Simulation summary

According to rev-vdW-DF2, the reaction CH3CH(CH3)OH* → CH3C(CH3)OH* + H* on Mo(110) precovered with 10.7 F per nm² (1.12 nm² cell) (remark: the layer has a lower arrangement that the search missed; the barrier may be too high, as the path starts above the reactants' lowest state; the barrier may be too low, as DFT didn't follow the whole path) has a TS C···H distance (bond cleavage) of 1.84 Å, an absolute value of the transition-state imaginary frequency, frozen slab of 390 1/cm, a net Bader charge on the adsorbate in the activated complex of 0.22 e and a change in forward activation energy on including zero-point energy of -0.20 eV.
According to rev-vdW-DF2, the reaction Ru(CH2CHCH2)2(cod)* + O* → Ru(CH2CHCH2)(CH2CHCH)(cod)* + OH* on Ru(0001) precovered with 7.5 O per nm² (1.59 nm² cell, cod: 1,5-cyclooctadiene) has a TS C···H distance (bond cleavage) of 1.45 Å, a forming H-O bond distance at the TS of 1.22 Å, an absolute value of the transition-state imaginary frequency, frozen slab of 1385 1/cm, a net Bader charge on the adsorbate in the activated complex of -0.34 e and a change in forward activation energy on including zero-point energy of -0.14 eV.